MACE-MPA-0 (machine-learned potential) run on K2CsOBr in P4/mmm (remark: without LO-TO splitting) finished: highest zone-center phonon = 210 cm-1
DFT-PBEsol run on Cu2InGaSe2Te2 in C2 (remark: doubtful: the gap is so narrow that the bands may be crossed or inverted) finished: calculated smallest direct gap = 0.032 eV
PET-OMat-S (machine-learned potential) run on Ti6IrBi in Pm-3 finished: lowest optical phonon at the zone centre (negative if imaginary) = 97.49 cm⁻¹
DFT-PBEsol run on InSn in C2/m finished: density of states within about 0.2 eV of the Fermi level = 0.458 states/eV per atom, mean Fermi velocity = 13.18 10⁵ m/s
DFT-HSE06 run on Ag4SiGeS6 in Cm finished: calculated band gap = 1.11 eV
PBEsol+D3 run on Al3P2Sb in I-4m2, +1% biaxial strain in the (001) plane finished: calculated band gap = 0.93 eV
optB86b-vdW run on CuTl2PSe2 in I-4m2 finished: density of states within about 0.2 eV of the Fermi level = 0.114 states/eV per atom
SevenNet-l3i5 (machine-learned potential) run on LaNiSiN in P4/nmm finished: lowest optical phonon at the zone centre (negative if imaginary) = 70.82 cm⁻¹
DFT-PBEsol run on orthorhombic SrCuO2, [010]–[001] shear strain: +1.2% finished: density of states within about 0.2 eV of the Fermi level = 0.169 states/eV per atom, energy relative to the unstrained cell = 0.466 meV/atom, shear stress = 0.887 GPa
DFT (LDA) run on Ru2CuAl in P4mm finished: density of states within about 0.2 eV of the Fermi level = 0.587 states/eV per atom, mean Fermi velocity = 2.432 10⁵ m/s
DFT-HSE06 run on ordered Cs1.5Rb0.5S in P-4m2 finished: calculated band gap = 2.79 eV
PET-OMat-S (machine-learned potential) run on MgZr3Pt2AuAl2 in Amm2 finished: bulk modulus = 130 GPa
DFT-PBEsol run on SrMg2As2 in I4/mmm finished: lowest optical phonon at the zone centre (negative if imaginary) = 54.41 cm⁻¹, onset of strong absorption (10 per μm) = 1.804 eV, reflectance at 589 nm = 45.65 %, refractive index at 589 nm = 4.538, extinction coefficient at 589 nm = 1.651, refractive index at 193 nm = 0.949
DFT-PBEsol run on InP in I4/m, at 0.5 GPa finished: density of states within about 0.2 eV of the Fermi level = 0.398 states/eV per atom
TASK run on Tl2AsBi in I-42d finished: density of states within about 0.2 eV of the Fermi level = 0.082 states/eV per atom
HSE12 run on FrRuCl2F4 in P-1 (remark: not the ground state) finished: largest spin moment on one atom = 1.888 μB